Compound & Space group & System & Functional & Remark & Result \\
\hline
monoclinic W$_{2}$SeTe$_{3}$ & Pm, monoclinic & - & r2SCAN+rVV10 & - & D(E) averaged from about 0.2 eV below to about 0.2 eV above E$_{F}$ 0.173 states/eV per atom \\
trigonal Mn$_{2}$Rh$_{3}$Sb & P-3m1, trigonal & - & DFT-r2SCAN & - & D(E) averaged from about 0.2 eV below to about 0.2 eV above E$_{F}$ 0.261 states/eV per atom; spin polarization P close to the Fermi level 71.51 %; largest on-site spin moment 3.987 Bohr magnetons \\
rhombohedral Co$_{3}$Ni$_{2}$ & R-3m, rhombohedral & (11-20) surface, film thickness 7.3 Å & DFT-r2SCAN & - & D(E) averaged from about 0.2 eV below to about 0.2 eV above E$_{F}$ 0.849 states/eV per atom; spin polarization P close to the Fermi level -67.74 %; largest on-site spin moment 2.085 Bohr magnetons \\
orthorhombic Co$_{4}$PdNi & Amm2, orthorhombic & - & AM05 & - & D(E) averaged from about 0.2 eV below to about 0.2 eV above E$_{F}$ 0.899 states/eV per atom; spin polarization P close to the Fermi level -66.47 %; largest on-site spin moment 1.702 Bohr magnetons \\
monoclinic MgSc$_{5}$N$_{6}$ & C2/m, monoclinic & (010) surface, film thickness 4.7 Å & HISS & - & D(E) averaged from about 0.2 eV below to about 0.2 eV above E$_{F}$ 0.287 states/eV per atom \\
Ra2LuMoO6 & Fm-3m & (110) surface, 8.9 Å film & DFT-HSE06 & - & D(E) averaged from about 0.2 eV below to about 0.2 eV above E$_{F}$ 0.357 states/eV per atom \\
orthorhombic YFeO3 & Pnma & (001) surface, 7.7 Å film & DFT-PBEsol & - & D(E) averaged from about 0.2 eV below to about 0.2 eV above E$_{F}$ 0.376 states/eV per atom; spin polarization P close to the Fermi level -97.62 %; largest on-site spin moment 3.528 Bohr magnetons \\
hexagonal V$_{4}$InAlC$_{2}$ & P-6m2, hexagonal & (11-20) surface, film thickness 7.3 Å & HSEsol & - & D(E) averaged from about 0.2 eV below to about 0.2 eV above E$_{F}$ 0.364 states/eV per atom \\
ScHfCu & I4mm & - & DFT-PBEsol & - & D(E) averaged from about 0.2 eV below to about 0.2 eV above E$_{F}$ 1.339 states/eV per atom; mean carrier speed at the Fermi energy 2.200 10⁵ m/s; G$_{VRH}$ 42.52 GPa; aggregate Young's modulus Y (VRH) 111.2 GPa; elastic stiffness constant C$_{11}$ 149.8 GPa; elastic stiffness constant C$_{12}$ 56.12 GPa \\
Pd2AgCu3 & P4/mmm & (101) surface, 8.5 Å film & r2SCAN+rVV10+SOC & - & D(E) averaged from about 0.2 eV below to about 0.2 eV above E$_{F}$ 0.316 states/eV per atom \\
hexagonal YNi$_{2}$Ge & P6$_{3}$/mmc, hexagonal & (10-10) surface, film thickness 3.5 Å & HSEsol & - & D(E) averaged from about 0.2 eV below to about 0.2 eV above E$_{F}$ 0.578 states/eV per atom \\
VIrCuGa & - & film, in (110) orientation,, thickness of about 10 Å, with substitution of the outermost Cu by Mn & DFT-r2SCAN & - & D(E) averaged from about 0.2 eV below to about 0.2 eV above E$_{F}$ 0.356 states/eV per atom; spin polarization P close to the Fermi level -24.55 %; largest on-site spin moment 4.186 Bohr magnetons \\
tetragonal CrAl$_{4}$ & I4/m, tetragonal & (101) surface, film thickness 12.1 Å & DFT-HSE06 & - & D(E) averaged from about 0.2 eV below to about 0.2 eV above E$_{F}$ 0.368 states/eV per atom; spin polarization P close to the Fermi level -22.60 %; largest on-site spin moment 3.458 Bohr magnetons \\
monoclinic K$_{2}$NbCl$_{2}$Br$_{4}$ & C2/m, monoclinic & (001) surface, film thickness 11.8 Å & DFT-r2SCAN & - & D(E) averaged from about 0.2 eV below to about 0.2 eV above E$_{F}$ 1.112 states/eV per atom \\
orthorhombic Cu$_{2}$Te & Cmcm, orthorhombic & 2D form, layer count 2 & r2SCAN+D3(BJ) & doubtful: the k-mesh, or the interpolation on it, may be too coarse & D(E) averaged from about 0.2 eV below to about 0.2 eV above E$_{F}$ 0.566 states/eV per atom \\
tetragonal Ta$_{3}$In & P4/mmm, tetragonal & (110) surface, film thickness 12.1 Å & DFT-HSE06 & - & D(E) averaged from about 0.2 eV below to about 0.2 eV above E$_{F}$ 0.501 states/eV per atom \\